ωB97M-V//ωB97X-D3(BJ) predicts that gas-phase fragmentation of the RuOI2⁻ anion to RuI2⁻ and atomic oxygen (remark: not checked against measurements; unsure, as CCSD(T) disagrees) has a dissociation energy at 0 K of 4.34 eV. ωB97M-V//ωB97X-D3(BJ) gives Hf(O)H2⁺(g) dissociating from its rearranged geometry to HfH2(g) and O⁺(g) (remark: not checked against measurements; spin-contaminated) a dissociation energy at 0 K of 14.24 eV. ωB97M-V//ωB97X-D3(BJ) gives the gas-phase dissociation SiCl2(OMe)⁺ → SiCl(OMe) + Cl⁺ (remark: not checked against measurements) a dissociation energy at 0 K of 8.40 eV. ωB97M-V//ωB97X-D3(BJ) predicts that the gas-phase dissociation WH2F4⁻ → WHF4 + H⁻ (remark: not checked against measurements) has a dissociation energy at 0 K of 3.90 eV. ωB97M-V//ωB97X-D3(BJ) gives the gas-phase dissociation SH(OiPr)⁻ → SH⁻ + OiPr (remark: not checked against measurements) a dissociation energy at 0 K of 0.61 eV. ωB97M-V//ωB97X-D3(BJ) predicts that the dissociation of V(SH)3⁺ into V(SH)2⁺ and SH in the gas phase (remark: not checked against measurements; unsure, as CCSD(T) disagrees) has a dissociation energy at 0 K of 2.40 eV. ωB97M-V//ωB97X-D3(BJ) predicts that the gas-phase dissociation of the loosely bound NH2Br⁻ complex into NH2⁻ and Br (remark: not checked against measurements) has a dissociation energy at 0 K of 2.96 eV. ωB97M-V//ωB97X-D3(BJ) predicts that TiH2Cl2⁻(g) → TiH2Cl(g) + Cl⁻(g) (remark: not checked against measurements) has a dissociation energy at 0 K of 3.06 eV. ωB97M-V//ωB97X-D3(BJ) predicts that the gas-phase dissociation SnCl2(NMe2)2⁻ → SnCl2(NMe2) + NMe2⁻ (remark: not checked against measurements) has a dissociation energy at 0 K of 3.25 eV. ωB97M-V//ωB97X-D3(BJ) predicts that the HfCl2⁺ + H dissociation pathway of isolated HfHCl2⁺ (remark: not checked against measurements) has a dissociation energy at 0 K of 3.01 eV. ωB97M-V//ωB97X-D3(BJ) predicts that the dissociation of CoCl(CO)⁺ into CoCl⁺ and CO in the gas phase (remark: not checked against measurements) has a dissociation energy at 0 K of 1.55 eV. ωB97M-V//ωB97X-D3(BJ) predicts that gas-phase decomposition of the HNCO⁻ anion to NH⁻ and neutral CO (parent molecule: isocyanic acid) (remark: not checked against measurements; the ion is at best metastable) has a dissociation energy at 0 K of 2.92 eV.